Crystal & Symmetry & System & experiment & Method & Remark & Result \\
\hline
ScNi$_{2}$Sn & Fm$\bar{3}$m & fixed ScPd$_{2}$Sn cell & - & PBEsol & - & density of states within about 0.2 eV of the Fermi level 0.723 states/eV per atom; mean Fermi velocity 3.678 10⁵ m/s; largest spin moment on one atom 0.000 μB \\
rock salt NbC & - & +2.4% [110] uniaxial strain & - & PBE & - & density of states within about 0.2 eV of the Fermi level 0.371 states/eV per atom; mean Fermi velocity 7.900 10⁵ m/s; Drude plasma energy (mean over directions) 7.456 eV; resistivity times mean free path, ρλ (mean over directions) 7.163 10⁻¹⁶ Ω m² \\
rock-salt TiN & Fm-3m & -1% uniaxial strain along [111] & unstrained TiN (Fm-3m): plasma energy = 7 eV & RPBE & - & density of states within about 0.2 eV of the Fermi level 0.442 states/eV per atom; mean Fermi velocity 6.760 10⁵ m/s; Drude plasma energy (mean over directions) 7.527 eV; Drude plasma energy (in the basal plane) 7.498 eV; Drude plasma energy (along c) 7.583 eV; resistivity times mean free path, ρλ (mean over directions) 6.115 10⁻¹⁶ Ω m² \\
RhCuAl$_{2}$ & P3m1 & - & - & optB88-vdW & doubtful & density of states within about 0.2 eV of the Fermi level 0.475 states/eV per atom \\
beta1-Cu$_{3}$Al & Fm$\bar{3}$m & at p = 15 GPa & - & r2SCAN & - & density of states within about 0.2 eV of the Fermi level 0.245 states/eV per atom; mean Fermi velocity 12.36 10⁵ m/s; Drude plasma energy (mean over directions) 9.563 eV; resistivity times mean free path, ρλ (mean over directions) 6.804 10⁻¹⁶ Ω m² \\
InP3 & R-3m & - & - & LDA (VWN) & - & density of states within about 0.2 eV of the Fermi level 0.134 states/eV per atom \\
antifluorite Mg$_{2}$Sn & Fm$\bar{3}$m & fixed Mg$_{2}$Pb cell & - & SCAN & - & density of states within about 0.2 eV of the Fermi level 0.061 states/eV per atom \\
Au$_{2}$BiSn & P$\bar{6}$m2 & - & - & r2SCAN & - & density of states within about 0.2 eV of the Fermi level 0.434 states/eV per atom \\